{"formula": "Mg3HfMn2N6", "sg": "C2/m", "xc": "PBEsol", "remark": "not the ground state", "volume [Å³/atom]": 9.7}
{"formula": "Pd5Se2", "sg": "C2/c, monoclinic", "case": "(001) surface, 10.9 Å thick film", "xc": "r2SCAN", "surface energy [J/m2]": 0.79}